{"formula": "kochkarite (PbBi4Te7)", "sg": "P-3m1", "case": "+0.8% uniaxial strain along [11-20]", "measured": "unstrained PbBi4Te7 (kochkarite, P-3m1): density 7.94 g/cm³ (measured specific gravity, natural mineral); unstrained PbBi4Te7 (trigonal, P-3m1): a = 4.423, c = 23.876 Å (XRD)", "xc": "PBE+D3(BJ)", "lattice constant a [angstrom]": 4.418, "c-axis length [angstrom]": 23.80, "ρ_calc [g/cm³]": 7.956, "mean nearest-neighbor separation [angstrom]": 3.121, "shortest Pb–neighbor distance in the first coordination shell [angstrom]": 3.210, "longest Pb bond length in the first coordination shell [angstrom]": 3.214}